{"formula": "GdOI2", "sg": "C2/m, no. 12", "xc": "r2SCAN+rVV10", "magnetic moment [μB per atom]": 0.00}